DFT results

formula	symmetry	case	functional	remark	result
hexagonal La<sub>2</sub>O<sub>3</sub>	P-3m1	Sr<sub>La</sub>-Hf<sub>La</sub>, most favourable atomic arrangement for each defect charge	hybrid DFT (HSE06)	depends on the cell's size; not checked against measurements	pressure coefficient of the (-1/-2) transition level relative to the valence band maximum 26 meV/GPa; pressure coefficient of the energy separation from the (-1/-2) level up to the CBM -20 meV/GPa
rhombohedral LaAlO<sub>3</sub>	-	V<sub>O</sub>-Si<sub>Al</sub>, most favourable atomic arrangement for each defect charge	hybrid DFT (HSE06)	rough, as the host's stress is far from linear; the pair may not be bound; not checked against measurements	pressure coefficient of the (+2/+1) transition level relative to the valence band maximum -11 meV/GPa; pressure coefficient of the energy separation from the (+2/+1) level up to the CBM 2 meV/GPa